CaV2O6 (calcium metavanadate) (space group C2/m, no. 12) was studied in HSE06+BSE, where its binding energy E_b of the lowest-energy direct exciton equals 2.151 eV and its energy of the first bright exciton equals 3.286 eV.